diamond cubic silicon, Ag at a substitutional site (AgSi), charge -2, spin 1/2, about C1 symmetry, nucleus: Si with 4 Si at 2.36 to 2.37 Å, 3.85 Å from the atom with the most spin; r2SCAN on HSE06 geometries; Voronoi spin population of the atom 0.034 electrons
pair of neutral Te and I atoms in vacuum, lowest electronic state found, relative to the separate atoms; scalar-relativistic PBE0 (remark: not checked against measurements); interaction potential at an internuclear distance of 0.8 Å 790.3 eV; interaction potential at an internuclear distance of 0.9 Å 504.6 eV; interaction potential at an internuclear distance of 1 Å 324.6 eV; interaction potential at an internuclear distance of 1.1 Å 213.2 eV; interaction potential at an internuclear distance of 1.2 Å 143.4 eV; interaction potential at an internuclear distance of 1.3 Å 98.18 eV
tantalum carbide in Fm-3m, vacancy-mediated W diffusion, on Ta's site, paired with a vacancy of Ta; optB86b-vdW on r2SCAN geometries (remark: not checked against measurements); vacancy–solute binding energy, positive for attraction 0.14 eV
formation of Mo(OHCH2O)(OH)F2 from MoO2F2 and CH3OH via gas-phase addition; CCSD(T)//ωB97X-D3(BJ) (remark: not checked against measurements); ΔHr(T = 298 K) 77.4 kJ mol⁻¹